pristine β-Ga2O3(010), surface Ga atom (bonded to H and 3 O; 0.1 Å above the adsorbate-free surface's top heavy atom) beside reacted GeH4 (split into GeH3 (on O) and H (on Ga)), adsorbed at a surface density of 0.73 × 10¹⁴ per cm² | PBEsol ΔSCF on r2SCAN+rVV10 geometries (remark: its lab check passed, but had no case like this; the surface is metastable, as it has a lower form; other products may be lower) | gallium 2p3/2 core-electron binding energy shift (ΔCEBE) from the same level in the substrate 0.00 eV
bare (110) face of GaAs, surface Ga atom (bonded to 3 As, and to N of the adsorbate; 0.3 Å below the adsorbate-free surface's top heavy atom; one of 2 alike) beside intact adsorbed Hf(NMe2)4, adsorbed at a surface density of 0.74 × 10¹⁴ per cm² | r2SCAN ΔSCF on r2SCAN+rVV10 geometries (remark: its lab check passed, but had no case like this) | gallium 2p3/2 core-electron binding energy shift (ΔCEBE) from the same level in the substrate 0.01 eV | initial-state part of BE(Ga 2p3/2) − BE(substrate Ga 2p3/2) -0.24 eV | final-state component of the Ga 2p3/2 CLS (referenced to the substrate line) 0.25 eV
(NH2 + H)/GaN(10-10) (one Ga-NH2 bond per top Ga, one N-H bond per top N), Ga atom (in CH5GaN; bonded to N and C, and to 2 N of the surface) of the adsorbed product of the step N-GaMe2* + NH3 → N-GaMe(NH2)* + CH4 (earlier: GaMe3 binds at N-H and loses Me as CH4), adsorbed at a surface density of 1.01 × 10¹⁴ per cm² | r2SCAN ΔSCF on r2SCAN+rVV10 geometries (remark: its lab check passed, but had no case like this; the product may have lower forms) | gallium 2p3/2 core-electron binding energy shift (ΔCEBE) from the same level in the substrate 0.07 eV | initial-state part of BE(Ga 2p3/2) − BE(substrate Ga 2p3/2) -0.31 eV | final-state component of the Ga 2p3/2 CLS (referenced to the substrate line) 0.38 eV
OH-terminated α-cristobalite SiO2(101) bearing 4.9 single Si–OH groups per square nanometer, Ga atom (in C4H11GaN2; bonded to 2 N, and to 2 O of the surface) of the adsorbed product of the step O-Ga(NMe2)2* + H → O-Ga(NMe2)(NMeCH2)* + H2 (earlier: Ga(NMe2)3 monomer binds at O-H and loses NMe2 as HNMe2), adsorbed at a surface density of 0.61 × 10¹⁴ per cm² | PBEsol ΔSCF on r2SCAN+rVV10 geometries (remark: not checked against measurements; the product may have lower forms) | core-level Ga 2p3/2 binding-energy shift (relative to Ga bonded to 3 N in gaseous Ga(NMe2)3) 0.99 eV